Calculated properties

* Pd2Au8Ag, (110) film, approximately 8 Å thick, indexed in the ordered unit cell, with Ni on the outermost Au sites: hybrid DFT (HSE06) net spin moment 0.09 μB per atom
* Co4PtNi8 [C2/m], (100) surface, 3.9 Å film: DFT (PBEsol) net spin moment 1.08 μB per atom
* tetragonal HfNi8(110) [I4/mmm], 10.7 Å thick layer: rev-vdW-DF2 net spin moment 0.23 μB per atom
* tetragonal FeCoPd4(101) [P4/mmm], 10.5 Å thick layer: GAM net spin moment 1.09 μB per atom